{"compound": "HfIrSn", "space_group": "F-43m", "system": "(110) surface, 11.1 Å film", "method": "optB88-vdW", "N(E) within ~0.2 eV of EF [states/eV per atom]": 0.926}